First-principles data

Formula  Case  Theory  Remark  Result
La-doped wurtzite Al₀.₇₅Sc₀.₂₅N with La on 4.17% of cation sites  zero pressure, one Al₃₄Sc₁₂La₂N₄₈ SQS, single-domain state  r2SCAN+rVV10  not checked against measurements  piezoelectric tensor element e33 2.05 C m⁻²; piezoelectric tensor element e31 -0.68 C m⁻²; piezoelectric tensor element e15 -0.38 C m⁻²; e31,eff of a substrate-clamped thin film -1.69 C m⁻²
In-doped wurtzite Al₀.₇₅Sc₀.₂₅N with In on 12.5% of cation sites  zero pressure, one Al₃₀Sc₁₂In₆N₄₈ SQS, single-domain state  PBEsol  not checked against measurements  piezoelectric tensor element e33 2.07 C m⁻²; piezoelectric tensor element e31 -0.69 C m⁻²; piezoelectric tensor element e15 -0.32 C m⁻²; e31,eff of a substrate-clamped thin film -1.81 C m⁻²
lanthanum-doped Hf₀.₅Zr₀.₅O₂ in the polar Pca2_1 phase, La on 6.25% of cation sites with compensating V_O on 1.56% of O sites  stress-free, one Hf₁₅Zr₁₅La₂O₆₃ SQS, monodomain, 1 = long axis, 3 = polarization direction with fluorite as the nonpolar reference  LDA  not checked against measurements  piezoelectric tensor element e33 -1.66 C m⁻²; piezoelectric tensor element e31 -1.18 C m⁻²; piezoelectric tensor element e32 -1.58 C m⁻²; piezoelectric tensor element e15 -0.18 C m⁻²; piezoelectric tensor element e24 0.69 C m⁻²
wurtzite AlN alloyed with Zn at 4.17% of the metal sites and O at 4.17% of the non-metal sites  zero pressure, one Al₄₆Zn₂N₄₆O₂ SQS, single-domain state  LDA  not checked against measurements  piezoelectric tensor element e33 1.62 C m⁻²; piezoelectric tensor element e31 -0.63 C m⁻²; piezoelectric tensor element e15 -0.36 C m⁻²; e31,eff of a substrate-clamped thin film -1.13 C m⁻²
erbium-doped ZrO₂ in the polar Pca2_1 phase, Er on 6.25% of cation sites with compensating V_O on 1.56% of O sites  single-domain (001) epitaxial film at -2% in-plane biaxial strain, single Zr₃₀Er₂O₆₃ SQS, 1 ∥ long axis, 3 ∥ polarization defined relative to the fluorite phase  PBEsol  not checked against measurements; functionals disagree widely  piezoelectric tensor element e33 -0.79 C m⁻²
La-doped wurtzite Al₀.₆₇Sc₀.₃₃N with La on 16.7% of cation sites  (0001) monodomain film, in-plane biaxial strain +2%, a single quasi-random Al₂₄Sc₁₆La₈N₄₈ configuration  r2SCAN  not checked against measurements  piezoelectric tensor element e33 2.38 C m⁻²; piezoelectric tensor element e31 -0.60 C m⁻²; piezoelectric tensor element e15 -0.32 C m⁻²; e31,eff of a substrate-clamped thin film -2.05 C m⁻²
Ti-substituted Pca2₁ ZrO₂, 6.25% of cation sites  single-domain (001) epitaxial film at +2% in-plane biaxial strain, single Zr₃₀Ti₂O₆₄ SQS, 1 ∥ long axis, 3 ∥ polarization defined relative to the fluorite phase  PBEsol  not checked against measurements  piezoelectric tensor element e33 -2.18 C m⁻²; piezoelectric tensor element e31 -3.34 C m⁻²; piezoelectric tensor element e32 -2.30 C m⁻²; piezoelectric tensor element e15 -0.66 C m⁻²; piezoelectric tensor element e24 0.68 C m⁻²
B-doped wurtzite AlN with B on 4.17% of cation sites  zero pressure, one Al₄₆B₂N₄₈ SQS, single-domain state  r2SCAN+rVV10  not checked against measurements  piezoelectric tensor element e33 1.47 C m⁻²; piezoelectric tensor element e31 -0.57 C m⁻²; piezoelectric tensor element e15 -0.27 C m⁻²; e31,eff of a substrate-clamped thin film -0.98 C m⁻²
polar o-phase of ZrO₂ (Pca2₁)  stress-free, single domain, axis 1 the long one and 3 along the polarization as counted from fluorite  LDA  not checked against measurements  piezoelectric tensor element e33 -1.78 C m⁻²; piezoelectric tensor element e31 -1.21 C m⁻²; piezoelectric tensor element e32 -1.72 C m⁻²; piezoelectric tensor element e15 -0.19 C m⁻²; piezoelectric tensor element e24 0.77 C m⁻²
polar orthorhombic (Pca21) HfO2 with Fe on 12.5% of the cation sites and compensating vacancies on 3.12% of the O sites  stress-free, one quasi-random Hf28Fe4O62 cell, single domain, axis 1 the long one and 3 along the polarization as counted from fluorite  r2SCAN  not checked against measurements  piezoelectric tensor element e33 -1.24 C m⁻²; piezoelectric tensor element e31 -1.76 C m⁻²; piezoelectric tensor element e32 -1.35 C m⁻²; piezoelectric tensor element e15 -0.20 C m⁻²; piezoelectric tensor element e24 0.44 C m⁻²
polar orthorhombic (Pca21) Hf0.5Zr0.5O2 with Gd on 12.5% of the cation sites, Ge on 6.25% of the cation sites and compensating vacancies on 3.12% of the O sites  stress-free, one quasi-random Hf13Zr13Gd4Ge2O62 cell, single domain, axis 1 the long one and 3 along the polarization as counted from fluorite  HSE06  not checked against measurements  piezoelectric tensor element e33 -0.49 C m⁻²; piezoelectric tensor element e31 -0.39 C m⁻²; piezoelectric tensor element e32 -0.65 C m⁻²; piezoelectric tensor element e15 0.21 C m⁻²; piezoelectric tensor element e24 0.91 C m⁻²
yttrium-doped Hf₀.₅Zr₀.₅O₂ in the polar Pca2_1 phase, Y on 6.25% of cation sites with compensating V_O on 1.56% of O sites  single-domain (001) epitaxial film at -1% in-plane biaxial strain, single Hf₁₅Zr₁₅Y₂O₆₃ SQS, 1 ∥ long axis, 3 ∥ polarization defined relative to the fluorite phase  r2SCAN+rVV10  not checked against measurements  piezoelectric tensor element e33 -1.16 C m⁻²; piezoelectric tensor element e31 -0.88 C m⁻²; piezoelectric tensor element e32 -1.59 C m⁻²; piezoelectric tensor element e15 -0.08 C m⁻²; piezoelectric tensor element e24 0.72 C m⁻²
polar orthorhombic (Pca2_1) Hf₀.₅Zr₀.₅O₂, Al on 12.5% of cation sites, Ce on 6.25% of cation sites, compensating O vacancies on 3.12% of O sites  stress-free, one Hf₁₃Zr₁₃Al₄Ce₂O₆₂ SQS, monodomain, 1 = long axis, 3 = polarization direction with fluorite as the nonpolar reference  LDA  not checked against measurements  piezoelectric tensor element e33 -2.16 C m⁻²; piezoelectric tensor element e31 -0.51 C m⁻²; piezoelectric tensor element e32 -2.17 C m⁻²; piezoelectric tensor element e15 0.09 C m⁻²; piezoelectric tensor element e24 0.83 C m⁻²
Ce-substituted Pca2₁ ZrO₂, 6.25% of cation sites  single-domain (001) epitaxial film at +2% in-plane biaxial strain, single Zr₃₀Ce₂O₆₄ SQS, 1 ∥ long axis, 3 ∥ polarization defined relative to the fluorite phase  LDA  not checked against measurements  piezoelectric tensor element e33 -2.43 C m⁻²; piezoelectric tensor element e31 -2.15 C m⁻²; piezoelectric tensor element e32 -1.94 C m⁻²; piezoelectric tensor element e15 -0.38 C m⁻²; piezoelectric tensor element e24 0.63 C m⁻²
cation-codoped polar orthorhombic ZrO₂ containing La (6.25% of cation sites) and Ta (6.25% of cation sites)  stress-free, one Zr₂₈La₂Ta₂O₆₄ SQS, monodomain, 1 = long axis, 3 = polarization direction with fluorite as the nonpolar reference  LDA  not checked against measurements  piezoelectric tensor element e33 -2.00 C m⁻²; piezoelectric tensor element e31 -1.35 C m⁻²; piezoelectric tensor element e32 -1.63 C m⁻²; piezoelectric tensor element e15 -0.17 C m⁻²; piezoelectric tensor element e24 0.83 C m⁻²
Ce-substituted Pca2₁ HfO₂, 6.25% of cation sites  single-domain (111) epitaxial film at 0% in-plane biaxial strain, single Hf₃₀Ce₂O₆₄ SQS, 1 ∥ long axis, 3 ∥ polarization defined relative to the fluorite phase  PBEsol  not checked against measurements  piezoelectric tensor element e33 -1.37 C m⁻²; piezoelectric tensor element e31 -1.49 C m⁻²; piezoelectric tensor element e32 -1.39 C m⁻²; piezoelectric tensor element e15 -0.19 C m⁻²; piezoelectric tensor element e24 0.69 C m⁻²
wurtzite GaN with Mg on 25% of the cation sites and Ge on 25% of the cation sites  stress-free, one quasi-random Ga24Mg12Ge12N48 cell, single domain  LDA  not checked against measurements  piezoelectric tensor element e33 1.00 C m⁻²; piezoelectric tensor element e31 -0.48 C m⁻²; piezoelectric tensor element e15 -0.32 C m⁻²; e31,eff of a substrate-clamped thin film -0.76 C m⁻²
magnesium- and molybdenum-codoped wurtzite AlN, with 6.25% and 2.08% of cation sites occupied, respectively  zero pressure, one Al₄₄Mg₃MoN₄₈ SQS, single-domain state  LDA  not checked against measurements  piezoelectric tensor element e33 1.84 C m⁻²; piezoelectric tensor element e31 -0.68 C m⁻²; piezoelectric tensor element e15 -0.34 C m⁻²; e31,eff of a substrate-clamped thin film -1.33 C m⁻²
magnesium- and silicon-codoped wurtzite Al₀.₆₇Sc₀.₃₃N, with 4.17% and 4.17% of cation sites occupied, respectively  zero pressure, one Al₂₈Sc₁₆Si₂Mg₂N₄₈ SQS, single-domain state  PBEsol  not checked against measurements  piezoelectric tensor element e33 2.62 C m⁻²; piezoelectric tensor element e31 -0.74 C m⁻²; piezoelectric tensor element e15 -0.26 C m⁻²; e31,eff of a substrate-clamped thin film -2.63 C m⁻²
polar orthorhombic (Pca21) ZrO2 with Gd on 6.25% of the cation sites, Ti on 3.12% of the cation sites and compensating vacancies on 1.56% of the O sites  stress-free, one quasi-random Zr29Gd2TiO63 cell, single domain, axis 1 the long one and 3 along the polarization as counted from fluorite  LDA  not checked against measurements  piezoelectric tensor element e33 -1.46 C m⁻²; piezoelectric tensor element e31 -0.64 C m⁻²; piezoelectric tensor element e32 -1.45 C m⁻²; piezoelectric tensor element e15 -0.05 C m⁻²; piezoelectric tensor element e24 0.86 C m⁻²
Mg-doped wurtzite ZnO with Mg on 50% of cation sites  (0001) monodomain film, in-plane biaxial strain 0%, a single quasi-random Zn₂₄Mg₂₄O₄₈ configuration  r2SCAN+rVV10  not checked against measurements  piezoelectric tensor element e33 1.54 C m⁻²; piezoelectric tensor element e31 -0.66 C m⁻²; piezoelectric tensor element e15 -0.46 C m⁻²; e31,eff of a substrate-clamped thin film -1.57 C m⁻²
Mg-doped wurtzite ZnO with Mg on 33.3% of cation sites  zero pressure, one Zn₃₂Mg₁₆O₄₈ SQS, single-domain state  r2SCAN  not checked against measurements  piezoelectric tensor element e33 1.39 C m⁻²; piezoelectric tensor element e31 -0.63 C m⁻²; piezoelectric tensor element e15 -0.46 C m⁻²; e31,eff of a substrate-clamped thin film -1.37 C m⁻²
polar o-phase of Hf₀.₅Zr₀.₅O₂ (Pca2₁)  single-domain (101) epitaxial film at +3% in-plane biaxial strain, single Hf₁₆Zr₁₆O₆₄ SQS, 1 ∥ long axis, 3 ∥ polarization defined relative to the fluorite phase  PBEsol  not checked against measurements; functionals disagree widely  piezoelectric tensor element e33 -2.31 C m⁻²
Y-doped polar orthorhombic (Pca2_1) Hf₀.₅Zr₀.₅O₂ with Y on 6.25% of cation sites, compensating vacancies on 1.56% and uncompensated vacancies on 3.12% of the O sites  stress-free, one Hf₁₅Zr₁₅Y₂O₆₁ SQS, monodomain, 1 = long axis, 3 = polarization direction with fluorite as the nonpolar reference  r2SCAN  not checked against measurements  piezoelectric tensor element e33 -1.49 C m⁻²; piezoelectric tensor element e31 -1.35 C m⁻²; piezoelectric tensor element e32 -1.46 C m⁻²; piezoelectric tensor element e15 -0.23 C m⁻²; piezoelectric tensor element e24 0.61 C m⁻²
w-AlN with 33.3% Sc on the cation sublattice, ordered as complete columns parallel to c  monodomain state, Al₃₂Sc₁₆N₄₈ cell at its equilibrium lattice parameters  LDA  -  piezoelectric tensor element e33 2.67 C m⁻²; piezoelectric tensor element e31 -0.81 C m⁻²; piezoelectric tensor element e15 -0.29 C m⁻²; e31,eff of a substrate-clamped thin film -2.61 C m⁻²
zinc- and tantalum-codoped wurtzite GaN, with 4.17% and 2.08% of cation sites occupied, respectively  zero pressure, one Ga₄₅Zn₂TaN₄₈ SQS, single-domain state  PBEsol  not checked against measurements  piezoelectric tensor element e33 0.78 C m⁻²; piezoelectric tensor element e31 -0.42 C m⁻²; piezoelectric tensor element e15 -0.28 C m⁻²; e31,eff of a substrate-clamped thin film -0.63 C m⁻²
barium-doped Hf₀.₅Zr₀.₅O₂ in the polar Pca2_1 phase, Ba on 3.12% of cation sites with compensating V_O on 1.56% of O sites  single-domain (111) epitaxial film at +2% in-plane biaxial strain, single Zr₁₆Hf₁₅BaO₆₃ SQS, 1 ∥ long axis, 3 ∥ polarization defined relative to the fluorite phase  LDA  not checked against measurements  piezoelectric tensor element e33 -1.42 C m⁻²; piezoelectric tensor element e31 -1.65 C m⁻²; piezoelectric tensor element e32 -1.69 C m⁻²; piezoelectric tensor element e15 -0.30 C m⁻²; piezoelectric tensor element e24 0.67 C m⁻²
Y-doped wurtzite Ga₀.₇₅Sc₀.₂₅N with Y on 16.7% of cation sites  zero pressure, one Ga₂₈Sc₁₂Y₈N₄₈ SQS, single-domain state  HSE06  not checked against measurements  piezoelectric tensor element e33 2.23 C m⁻²; piezoelectric tensor element e31 -0.58 C m⁻²; piezoelectric tensor element e15 -0.26 C m⁻²; e31,eff of a substrate-clamped thin film -2.00 C m⁻²
wurtzite AlN with Y on 16.7% of the cation sites  (0001) film at -1% biaxial strain, one quasi-random Al40Y8N48 cell, single domain  r2SCAN  not checked against measurements  piezoelectric tensor element e33 1.54 C m⁻²; piezoelectric tensor element e31 -0.77 C m⁻²; piezoelectric tensor element e15 -0.46 C m⁻²; e31,eff of a substrate-clamped thin film -1.36 C m⁻²
cation-codoped polar orthorhombic ZrO₂ containing Y (12.5% of cation sites) and Nb (12.5% of cation sites)  stress-free, one Zr₂₄Y₄Nb₄O₆₄ SQS, monodomain, 1 = long axis, 3 = polarization direction with fluorite as the nonpolar reference  HSE06  not checked against measurements  piezoelectric tensor element e33 -2.23 C m⁻²; piezoelectric tensor element e31 -3.55 C m⁻²; piezoelectric tensor element e32 -2.61 C m⁻²; piezoelectric tensor element e15 -0.51 C m⁻²; piezoelectric tensor element e24 0.68 C m⁻²
polar orthorhombic (Pca21) ZrO2 with Y on 6.25% of the cation sites and Ta on 6.25% of the cation sites  stress-free, one quasi-random Zr28Y2Ta2O64 cell, single domain, axis 1 the long one and 3 along the polarization as counted from fluorite  r2SCAN  not checked against measurements  piezoelectric tensor element e33 -1.53 C m⁻²; piezoelectric tensor element e31 -2.06 C m⁻²; piezoelectric tensor element e32 -1.88 C m⁻²; piezoelectric tensor element e15 -0.31 C m⁻²; piezoelectric tensor element e24 0.76 C m⁻²
calcium- and silicon-codoped wurtzite AlN, with 16.7% and 16.7% of cation sites occupied, respectively  (0001) monodomain film, in-plane biaxial strain -2%, a single quasi-random Al₃₂Ca₈Si₈N₄₈ configuration  r2SCAN+rVV10  not checked against measurements; functionals disagree widely  piezoelectric tensor element e33 0.64 C m⁻²